## Ta3AlC2 [P63/mmc], +1% biaxial strain in the (0001) plane
PET-OMAD-S (machine-learned potential) results
strain energy per atom: 2.541 meV atom⁻¹
avg. in-plane stress (+ = tension): 3.009 GPa

## SnSi11 [C222, No. 21], ε_biax = +1.5% in the (001) plane, all other strains zero
DFT-PBEsol results
remark: doubtful
strain energy per atom: 5.735 meV atom⁻¹

## YTlBr4 [Cmmm, No. 65], [001] axis strained uniaxially by +1.5%
PET-OMAD-S (machine-learned potential) results
strain energy per atom: 0.643 meV atom⁻¹
uniaxial stress (+ tensile, − compressive): 0.365 GPa

## GeSi5C6 [P3m1, No. 156], under biaxial strain of -4.5% in the (0001) plane
DFT-PBEsol results
strain energy per atom: 85.95 meV atom⁻¹
avg. in-plane stress (+ = tension): -31.01 GPa

## ScSbGe2Te2 [P4mm, No. 99], under biaxial strain of +1% in the (001) plane
DFT-PBEsol results
strain energy per atom: 1.653 meV atom⁻¹
avg. in-plane stress (+ = tension): 1.160 GPa

## hcp Cu, under biaxial strain of +0.75% in the (10-10) plane
MEAM (force field) results
strain energy per atom: 0.922 meV atom⁻¹
avg. in-plane stress (+ = tension): 1.652 GPa

## antifluorite Be2C, under biaxial strain of +2.4% in the (110) plane
DFT (LDA) results
strain energy per atom: 11.61 meV atom⁻¹
avg. in-plane stress (+ = tension): 12.63 GPa

## InAl2N3 [P3m1, No. 156], under uniaxial strain of -3% in the [1-100] direction, other dimensions fixed
DFT-PBEsol results
strain energy per atom: 10.43 meV atom⁻¹
uniaxial stress (+ tensile, − compressive): -9.109 GPa

## Pb4S3Se [R-3m], -2.4% uniaxial strain along [0001], other dimensions held
DFT-PBEsol results
strain energy per atom: 4.103 meV atom⁻¹
uniaxial stress (+ tensile, − compressive): -2.034 GPa

## Na2IrO3 [C2/m, No. 12], [100] axis strained uniaxially by +1.5%
SevenNet-l3i5 (machine-learned potential) results
strain energy per atom: 1.057 meV atom⁻¹
uniaxial stress (+ tensile, − compressive): 1.942 GPa

## BaAu2PbO4 [C2/m, No. 12], ε_biax = +1.5% in the (001) plane, all other strains zero
MACE-MPA-0 (machine-learned potential) results
strain energy per atom: 3.328 meV atom⁻¹
avg. in-plane stress (+ = tension): 1.764 GPa

## Hf3CN2 [P6_322, No. 182], under biaxial strain of +2.4% in the (0001) plane
PET-MAD-S 1.6 (machine-learned potential) results
strain energy per atom: 21.79 meV atom⁻¹
avg. in-plane stress (+ = tension): 11.75 GPa

## Sc2InAlN4 [P2/m, No. 10], under biaxial strain of -1.5% in the (001) plane
MACE-MPA-0+D3(BJ) (machine-learned potential) results
strain energy per atom: 8.029 meV atom⁻¹
avg. in-plane stress (+ = tension): -8.200 GPa

## L12-ordered Cu3Ag, under biaxial strain of -2% in the (001) plane
PET-OMat-S (machine-learned potential) results
strain energy per atom: 3.866 meV atom⁻¹
avg. in-plane stress (+ = tension): -2.511 GPa

## Ti2Pt2SiGe [P-4m2], -3.6% uniaxial strain along [100]
AM05 results
strain energy per atom: 12.81 meV atom⁻¹
uniaxial stress (+ tensile, − compressive): -6.417 GPa

## columbite TiO2, under biaxial strain of +2.4% in the (010) plane
DFT-PBEsol results
strain energy per atom: 12.79 meV atom⁻¹
avg. in-plane stress (+ = tension): 8.626 GPa

## ordered Si0.5Ge0.25Sn0.25 [P-4m2, No. 115], under biaxial strain of -1.5% in the (001) plane
DFT-PBE results
strain energy per atom: 4.350 meV atom⁻¹
avg. in-plane stress (+ = tension): -1.839 GPa

## WMo3 [Cmmm], -1.5% uniaxial strain along [010]
DFT (r2SCAN) results
remark: doubtful
strain energy per atom: 3.572 meV atom⁻¹

## ordered GaSe0.75S0.25 [P3m1, No. 156], under +2.4% shear between [11-20] and [0001]
CHGNet 0.3.0+D3(BJ) (machine-learned potential) results
strain energy per atom: 0.143 meV atom⁻¹
σ_shear: 0.088 GPa

## rocksalt LaP [Fm-3m, No. 225], under biaxial strain of -2.4% in the (001) plane
RPBE results
strain energy per atom: 19.37 meV atom⁻¹
avg. in-plane stress (+ = tension): -4.769 GPa

## ordered Hf0.75Zr0.25O2 [Amm2, No. 38], under uniaxial strain of +2% in the [001] direction, other dimensions fixed
DFT (r2SCAN) results
strain energy per atom: 3.753 meV atom⁻¹
uniaxial stress (+ tensile, − compressive): 5.755 GPa

## Y2Sc3N5 [C2/m, No. 12], under biaxial strain of +0.75% in the (001) plane
DFT-PBE results
strain energy per atom: 1.551 meV atom⁻¹
avg. in-plane stress (+ = tension): 2.914 GPa

## TiAl2 [Cmmm], +5.4% shear strain between [010] and [100]
EAM (force field) results
strain energy per atom: 12.22 meV atom⁻¹
σ_shear: 4.327 GPa

## SnSi2O6 [C222, No. 21], [010] axis strained uniaxially by -1%
DFT (LDA) results
strain energy per atom: 0.252 meV atom⁻¹
uniaxial stress (+ tensile, − compressive): -0.426 GPa

## ordered In0.2Ga0.8N [R3m, No. 160], ε_biax = +3% in the (0001) plane, all other strains zero
DFT (LDA) results
remark: doubtful
strain energy per atom: 27.26 meV atom⁻¹

## LaLuAl2O6 [R3], +0.5% biaxial strain in the (0001) plane
DFT-PBE results
strain energy per atom: 0.628 meV atom⁻¹
avg. in-plane stress (+ = tension): 2.168 GPa

## ZrTiS2Se2, freestanding sheet, uniaxial ε = +2% along the shortest lattice translation
PET-OMat-S (machine-learned potential) results
strain energy per atom: 2.878 meV atom⁻¹
σ_2D (uniaxial, tensile positive): 1.208 N/m

## Ta2TiC3 [P-3m1], -2.25% biaxial strain in the (11-20) plane, other dimensions held
DFT-PBE results
strain energy per atom: 26.50 meV atom⁻¹
avg. in-plane stress (+ = tension): -18.15 GPa

## Ge2BiSb3Te8 [R3m], -0.75% biaxial strain in the (0001) plane
optB88-vdW results
strain energy per atom: 0.779 meV atom⁻¹
avg. in-plane stress (+ = tension): -0.497 GPa

## CdMgSTe [R3m], +2% biaxial strain in the (10-10) plane
DFT-PBE results
strain energy per atom: 4.550 meV atom⁻¹
avg. in-plane stress (+ = tension): 1.302 GPa

## RuWO5 [Amm2, No. 38], under biaxial strain of +1.5% in the (100) plane
WC results
remark: doubtful: it includes the strain energy of another functional's geometry
strain energy per atom: 4.593 meV atom⁻¹

## CsLaNF [R3m, No. 160], [11-20] axis strained uniaxially by +3%
PBE+D3(BJ) results
strain energy per atom: 5.068 meV atom⁻¹
uniaxial stress (+ tensile, − compressive): 2.338 GPa